- Ag2SiO3 [P212121]: PBEsol electron effective mass m* 0.58 m_0